Computed values

Q: What does ωB97M-V/SMD//B3LYP-D4 give for the third intermediate in the aqueous cleavage of the Si-N bond of SiF3-N(SiH3)2 (a cluster model of silicon nitride) by NH2OH (by its O) (3 further explicit waters, etchant at 1 mol/L, associative path; at this point: adduct)?
A: The Si-N Wiberg bond order (bond to the leaving group) is 0.43, the intrinsic atomic orbital charge on the central Si is 1.91 e and the intrinsic atomic orbital charge on the leaving N is -1.08 e.

Task: estimate the DFT-PBEsol result for substitutional Mo on the Si site in 3C-SiC (net charge +2 e) (remark: from a small supercell, whose images affect the defect strongly).
Answer: distance from Mo to C (the 4 nearest C) 1.95 Å and stretching force constant between Mo and C (the 4 nearest C) 16.5 eV/Å²

Task: estimate the optB88-vdW//r2SCAN+rVV10 result for tricarbonyl(trimethylenemethane)ruthenium adsorbed on a full inhibitor layer of butanethiol (bound by BuSH + OH* → C4H9S* + H2O; 5.6 per nm²), less one molecule per cell, on OH-covered Cu$_{2}$O(100) (5.6 bridging OH per nm²), a model for native Cu oxide (1.43 nm² surface unit cell) (remark: not checked against measurements).
Answer: molecular adsorption energy (negative if bound) -0.75 eV

Task: estimate the transition-state theory on rev-vdW-DF2//r2SCAN+rVV10 result for the reaction [C2H5S]* + HfCp(NMe2)3 → NMe2* + [C2H5S]Hf(C5H5)(NMe2)2 (HfCp(NMe2)3 = (cyclopentadienyl)tris(dimethylamido)hafnium) at a full inhibitor layer of ethanethiol (bound by EtSH → C2H5S* + ½ H2; 6.1 per nm²), less one molecule per cell, on bare Cu(111) (1.48 nm² cell, gas at 10 Pa) (remark: not checked against measurements; from a constrained structure, not a true saddle; the separated products may be too high; with estimated vibrations).
Answer: log10 of the net rate per site in s⁻¹, ignoring competing reactions (150 °C) -28.6, log10 of the net rate per site in s⁻¹, ignoring competing reactions (250 °C) -23.7 and log10 of the net rate per site in s⁻¹, ignoring competing reactions (350 °C) -20.3

Task: estimate the B3LYP-D4/C-PCM result for the aqueous oxidation of the Si-C bond of Si(OH)3-CH3 (a cluster model of a low-k organosilicate) by HO2⁻ (3 extra explicit H2O, [etchant] = 1 M, multistep oxidation pathway) (remark: this method missed its lab check).
Answer: Gibbs energy rise at 25 °C (between the two points that set ωB97M-V's barrier) 120.6 kJ/mol

Q: What does rev-vdW-DF2//r2SCAN+rVV10 give for the reaction MoOCl4 → MoOCl2* + Cl* + Cl* (in which further bonds part too, opening one of the surface's Si-O bonds) on dried amorphous SiO$_{2}$ surface exposing strained Si sites (free OH density 1.4 nm⁻²) (1.45 nm² surface unit cell) (remark: r2SCAN+rVV10 missed its lab check on barriers; a lower path may exist; one patch of a glass that a learned potential made; the slab has a lower form)?
A: The activation barrier (from the adsorbed state) is 0.02 eV and the transition-state energy (relative to the separated reactants) is -0.69 eV.

Task: estimate the DFT (LDA) result for the AbA BcB CbC BcB polytype of 4-layer MoS$_{2}$ (stacking listed bottom to top, anions in uppercase) (remark: not checked against measurements).
Answer: mean electrostatic potential at layer 2's atoms minus layer 1's (from the bottom) -68.8 mV, mean electrostatic potential at layer 3's atoms minus layer 2's (from the bottom) -2.6 mV and mean electrostatic potential at layer 4's atoms minus layer 3's (from the bottom) -12.9 mV

Task: estimate the HSE06 on r2SCAN geometries (VASP) result for As on P's site at the intrinsic stacking fault on (111) in InP (space group F-43m) (charge 0) (remark: not checked against measurements).
Answer: segregation energy (on the site nearest the fault plane, negative if bound) 0.001 eV and segregation energy (on the lowest site near the fault, negative if bound) 0.000 eV

Task: estimate the transition-state theory on r2SCAN+rVV10 result for the reaction HfCp(NMe2)3 → C11H22HfN3* + H* (by C-H scission; HfCp(NMe2)3 = (cyclopentadienyl)tris(dimethylamido)hafnium) at a full inhibitor layer of ethanethiol (bound by EtSH → C2H5S* + ½ H2; 6.3 per nm²), less one molecule per cell, on Ru (0001), bare (A = 1.57 nm², P = 10 Pa) (remark: not checked against measurements; an unconfirmed saddle; assumes that the H is carried off; other bonds change too; the inhibitors move aside, over an unknown barrier; with estimated vibrations).
Answer: log10 of the net rate per site in s⁻¹, ignoring competing reactions (150 °C) -20.4, log10 of the net rate per site in s⁻¹, ignoring competing reactions (250 °C) -17.9 and log10 of the net rate per site in s⁻¹, ignoring competing reactions (350 °C) -16.1

Q: What does r2SCAN+rVV10 give for the reaction Si-H + H2O → Si-OH + H2 of one molecule with one Si-H bond in H$_{12}$Si$_{108}$ model of a-Si:H with 10% H (at one 1.5 Å bond picked for a low product, with the attacked Si bonded to 1 H and 3 Si, and the leaving H to 1 Si) (remark: barely checked against measurements; a learned potential made the glass; some cells of the glass have a lower form; probably about 0.2 eV too low, to judge by coupled cluster on molecules)?
A: The transition-state energy (relative to the free gas and the empty glass) is 1.22 eV.

Q: What does r2SCAN+rVV10 give for Y-substituted m-phase HfO$_{2}$ (P21/c) with an Y cation fraction of 6.25% and a compensating O-vacancy fraction of 1.56% (epitaxially strained to the (001) plane of the polar phase at +2% biaxial strain, in its own lowest-energy orientation, single Hf$_{30}$Y$_{2}$O$_{63}$ SQS)?
A: The effective coordination number of Y is 6.3, the mean bond length of Y is 2.232 Å, the effective coordination number of Hf is 6.6, the mean bond length of Hf is 2.123 Å, the effective coordination number of O is 3.4 and the mean bond length of O is 2.129 Å.

Q: What does a collision-limit estimate on r2SCAN-D4//PBE0-D3(BJ) give for the gas-phase reaction SnCl(NMe2)3 → Sn(NMe2)3 + Cl (remark: not checked against measurements)?
A: The log10 of an upper bound on the high-pressure rate constant in s⁻¹ (200 °C) is -21.0, the log10 of an upper bound on the high-pressure rate constant in s⁻¹ (300 °C) is -14.3 and the log10 of an upper bound on the high-pressure rate constant in s⁻¹ (400 °C) is -9.6.

Task: estimate the HSE06 on r2SCAN geometries result for a Ga atom (bonded to 4 O at 1.81 to 1.85 Å) in amorphous InGaZnO$_{4}$ (a-InGaZnO$_{4}$) (sample 7, generated by quenching, no defect introduced) (remark: such values missed their lab check; a learned potential made the glass).
Answer: quadrupole coupling C_Q of ⁷¹Ga -16.4 MHz

Task: estimate the DFT (r2SCAN) result for a freestanding nanowire (growth direction [100], diameter 0.57 nm) of WSi$_{2}$ (space group I4/mmm, tetragonal) (modeled as a periodic W$_{2}$Si$_{4}$ cell of 6 atoms) (remark: partly reconstructed from the ideal cut).
Answer: density of states at the Fermi level (broadened, with the Fermi level inside its gap) 0.153 states/(eV atom)

Task: estimate the RPBE ΔSCF on r2SCAN+rVV10 geometries result for a Se atom (bonded to 2 Ni and 2 Al of the surface) of reacted H2Se (split into Se (on Al and Ni) and 2 × H (on Ni)) on clean NiAl(110) surface (adsorbed at a surface density of 1.08 × 10¹⁴ per cm²) (remark: not checked against measurements; other products may be lower).
Answer: core-level Se 3d5/2 binding-energy shift (relative to Se bonded to 2 H in gaseous H2Se, after adding the adsorbate-free surface's work function) -3.72 eV

Q: What does r2SCAN+rVV10 give for the reaction Si2H6(g) + H* → SiH3* + SiH4(g) (exchange with a surface group; the molecule's Si atom gives one of its own H atoms to the leaving group, and takes the surface's) at a surface Si atom on hydrogen-passivated silicon (001) 2×1 surface with one buried P atom just under the reaction site (surface cell area 2.36 nm²)?
A: The length of the new Si-Si bond in the product is 2.34 Å and the length of the new Si-H bond in the product is 1.49 Å.